[PBE+D3(BJ)] SnBeS2 (space group Cm): mean bond length between the Be site and its 3 nearest neighbours = 2.088 angstrom